At the optB88-vdW//r²SCAN+rVV10 level, bis(cyclopentadienyl)dimethylhafnium adsorbed on a full inhibitor layer of (dimethylamino)trimethylsilane (bound by SiMe3(NMe2) + H* → SiC3H9* + C2H7N; 2.5 per nm²), less one molecule per cell, on non-crystalline HfO2 with 6.7 surface OH groups per square nanometer (surface cell area 1.19 nm²) (remark: not checked against measurements; one patch of a glass that a learned potential made) shows a molecular ΔE_ads (negative for binding) of -1.28 eV.